Simulation summary

[r2SCAN] tetragonal La2TiRh3P4 (space group No. 115): theoretical E_gap = 0.00 eV
[HSE06] trigonal Cs3RbCd2Cl8 (space group No. 164): theoretical E_gap = 5.52 eV
[HSE06] cubic TiNbVSn (space group No. 216): theoretical E_gap = 0.00 eV
[HSE06] monoclinic Ba2HfS4 (space group No. 11): theoretical E_gap = 3.44 eV
[HSE06] Y5PSe4 (space group I4/mmm): theoretical E_gap = 0.00 eV
[HSE06] Sr2Mn2O5 (space group Pbam): theoretical E_gap = 3.15 eV
[HSE06] orthorhombic Mg2InPN4 (space group No. 31): theoretical E_gap = 3.21 eV
[r2SCAN] Sr3O2F (space group Cmcm): theoretical E_gap = 0.00 eV
[r2SCAN] orthorhombic Zr4PdAu (space group No. 65): theoretical E_gap = 0.00 eV
[HSE06] trigonal BaPbNiF6 (space group No. 143): theoretical E_gap = 6.07 eV
[HSE06] CaAu2 (space group P63/mmc): theoretical E_gap = 0.00 eV
[HSE06] monoclinic Cs3Nd2SmS6 (space group No. 12) (remark: 4f levels left out): theoretical E_gap = 2.99 eV
[HSE06] rhombohedral Ba2AlIr3O12 (space group No. 166): theoretical E_gap = 0.71 eV
[HSE06] C22H20N6O10Zn (space group P-1): theoretical E_gap = 2.89 eV
[HSE06] trigonal AgCoScF6 (space group No. 163): theoretical E_gap = 4.63 eV
[HSE06] cubic Rb3HSe (space group No. 221): theoretical E_gap = 3.41 eV
[r2SCAN+rVV10] Tl2MgBr8 (space group C2/c): theoretical E_gap = 1.62 eV
[HSE06] monoclinic Sr7NbSi2N9 (space group No. 11): theoretical E_gap = 2.70 eV
[HSE06] monoclinic SrIn2Sn (space group No. 11): theoretical E_gap = 0.00 eV
[HSE06] CaScF5 (space group Immm): theoretical E_gap = 9.06 eV
[r2SCAN+rVV10] Fr2VAs2 (space group Ibam): theoretical E_gap = 0.16 eV
[HSE06] rhombohedral CsTbS2 (space group No. 166) (remark: 4f levels left out): theoretical E_gap = 2.99 eV
[HSE06] cubic Li10B14O25Br2 (space group No. 196): theoretical E_gap = 7.89 eV
[HSE06] monoclinic C10H16AgF6N4P (space group No. 15): theoretical E_gap = 3.52 eV